Simulation summary

## CaGaSiH [P-3m1, No. 164]
r²SCAN results
mass density: 3.37 g/cm^3
decomposition energy (negative if stable): 23 meV atom⁻¹
atomisation energy per atom: 3.44 eV/atom